Computed values

Ca-Ti co-doped h-BN-like AlN (4.17% Ca, 4.17% Ti of cation sites), constrained to be planar, relaxed lattice parameters and positions (zero stress), one Al44Ca2Ti2N48 SQS, no configurational averaging; HSE06 on r2SCAN+rVV10 geometries (remark: not checked against measurements); valence-band maximum relative to that of the wurtzite phase, aligned at the anions 0.79 eV; CBM relative to wurtzite CBM (aligned at the anions) -0.39 eV
monoclinic HfO2 in No. 14, vacancy–aluminum complex (Va_O–Al_Hf), charge-state-specific ground-state geometry; HSE06 (remark: its two charges lie on unlike sites or axes; not checked against measurements); acceptor level (-1/0) above Ev 4.58 eV; ∂(ε(0/-1) − E_VBM)/∂P -9 meV/GPa; pressure coefficient of EC − ε(0/-1) 9 meV/GPa
m-phase Hf0.5Zr0.5O2 (P21/c) with a tin content of 6.25% of all cations, epitaxially strained to the (001) plane of the polar phase at -2% biaxial strain, in its own lowest-energy orientation, single Hf15Zr15Sn2O64 SQS; r2SCAN+rVV10 (remark: not checked against measurements); smallest of the three pseudocubic lattice parameters 4.936 Å; pseudocubic lattice parameter bpc, with apc ≤ bpc ≤ cpc 5.150 Å; longest pseudocubic lattice constant 5.348 Å
water attack on Si(OH)F2-H with Si–H bond rupture in aqueous media, neat H₂O, 3 added explicit H₂O, associative route other than the lowest-lying one located; ωB97M-V/C-PCM//B3LYP-D4 (remark: this method missed its lab check); ΔG‡(25 °C, largest rise from reactants or any earlier minimum) 87.2 kJ/mol
amorphous InGaZnO4 (a-InGaZnO4), Ga atom (bonded to 6 O; 2.75 Å from the defect) at interstitial H (charge -1; as H on metal; nearest metals In at 1.8 Å, In at 1.8 Å, Ga at 2.7 Å, Ga at 3.1 Å and In at 3.2 Å); LAK on r2SCAN geometries (remark: such values missed their lab check; a learned potential made the glass; usually not the lowest form at this charge); gallium-71 quadrupolar coupling C_Q 12.7 MHz
monoclinic ZrO2 in No. 14, tellurium incorporated on the oxygen sublattice (Te_O), charge-state-specific ground-state geometry; HSE06 (remark: the supercell may bias an open shell's anisotropy; not checked against measurements); lowest principal elastic dipole moment at charge -1 and EF = Ev (positive sign: defect expands the lattice) 7.5 eV; elastic dipole tensor, middle principal component, q = -1, EF at VBM, positive if the defect expands the lattice 20.0 eV; P1 in the -1 charge state for EF = Ev (elastic dipole principal values ordered P1 ≥ P2 ≥ P3, positive for dilatation of the crystal) 39.1 eV
gas-phase dissociation Si(NH2)(OMe)2 → Si(OMe)2 + NH2; CCSD(T)//ωB97X-D3(BJ) (remark: not checked against measurements); bond cleavage energy at 0 K 2.42 eV
C at the bcc Mo Σ3(110) twist grain boundary, solute concentration at the boundary of 1 atom/0.84 nm²; r²SCAN (remark: this method missed its lab check); minimum segregation energy over all sites, relative to an interstitial site in bulk Mo (negative if bound) -1.27 eV
gaseous MoBr2⁻, sextet, anion of: molybdenum dibromide; ωB97X-D3(BJ); zero-point vibrational energy 0.033 eV
tungsten (110) surface, bare before adsorption, with 3.5 × 10¹⁴ H atoms/cm² adsorbed, reaction H(g) → H(surface), periodic surface cell, 0.85 nm² in area; r2SCAN+rVV10 (remark: this method missed its lab check); mean differential reaction energy over the range from zero to this coverage -3.21 eV
IrAl intermetallic in No. 221, free-standing (110) slab, 2.33 nm thick,, 11 ML, T = 300 K, I ∥ [001]; PBEsol + non-self-consistent spin-orbit coupling on rescaled r2SCAN geometries (remark: not checked against measurements); ballistic conductance normalised to width 12.9 G₀/nm; G_ballistic/A 0.430 ×10¹⁵ S/m²; conductance per unit cross section relative to bulk in the ballistic limit 1.32; bulk-normalized conductivity (CRTA, same τ as bulk) 1.04
amorphous Ga2O3 (a-Ga2O3), O atom (bonded to 3 Ga; 2.99 Å from the defect) at an O vacancy holding one H (charge -1; as H on metal; the missing O was bonded to 3 Ga; nearest metals Ga at 1.5 Å, Ga at 1.7 Å, Ga at 2.2 Å, Ga at 2.9 Å and Ga at 3.4 Å); r²SCAN (remark: not checked against measurements; a learned potential made the glass; metals trap two of the electrons, and in HSE06 such forms are almost never as stable as charge +1; includes a lasting rearrangement of the glass; without the cell's charged background, about 0.2 eV higher per unit of positive charge; with the core hole its sign may differ); initial-state O 1s core-level shift (CLS) from the mean O binding energy in the defect-free film 0.16 eV; initial-state contribution to the O 1s binding energy shift, referenced to the same atom with no defect present -0.17 eV